First-principles data

* Ga2AlAsBi2 (P3m1): DFT-r2SCAN ΔE_f -0.1 eV atom⁻¹